Simulation summary

* tetragonal TiSiO₄ (space group I4̄m2): PBEsol+U (remark: doubtful) electron effective mass 5.19 electron masses